Calculated properties

At the r2SCAN+rVV10 level, HfCl4 (space group P2/c) shows a mean onsite force constant of the hafnium atoms of 282 N/m and a mean onsite force constant of the chlorine atoms of 98 N/m. According to r²SCAN, KLi6TaO6 (space group R-3m) has a mean onsite force constant of the potassium atoms of 46 N/m, a mean onsite force constant of the lithium atoms of 97 N/m, a mean onsite force constant of the tantalum atoms of 494 N/m and a mean onsite force constant of the oxygen atoms of 194 N/m. According to r2SCAN+U, Ca2FeSbO6 (space group P21/c, monoclinic) has a mean onsite force constant of the calcium atoms of 128 N/m, a mean onsite force constant of the iron atoms of 227 N/m, a mean onsite force constant of the antimony atoms of 590 N/m and a mean onsite force constant of the oxygen atoms of 194 N/m. At the r²SCAN level, Y3InO6 (space group R-3, rhombohedral) shows a mean onsite force constant of the yttrium atoms of 250 N/m, a mean onsite force constant of the indium atoms of 273 N/m and a mean onsite force constant of the oxygen atoms of 167 N/m. According to r2SCAN+U+rVV10, TlMo2O2Cl7 (space group Pmmn, orthorhombic) has a mean onsite force constant of the thallium atoms of 17 N/m, a mean onsite force constant of the molybdenum atoms of 518 N/m, a mean onsite force constant of the oxygen atoms of 316 N/m and a mean onsite force constant of the chlorine atoms of 93 N/m. According to r²SCAN, TbCo2B2 (space group I4/mmm, tetragonal) has a mean onsite force constant of the terbium atoms of 126 N/m, a mean onsite force constant of the cobalt atoms of 299 N/m and a mean onsite force constant of the boron atoms of 188 N/m. According to r²SCAN, C49 ZrSi2 has a mean onsite force constant of the zirconium atoms of 222 N/m and a mean onsite force constant of the silicon atoms of 148 N/m. According to r²SCAN, Sc4Ru7Ge6 (space group Im-3m, cubic) has a mean onsite force constant of the scandium atoms of 86 N/m, a mean onsite force constant of the ruthenium atoms of 181 N/m and a mean onsite force constant of the germanium atoms of 165 N/m.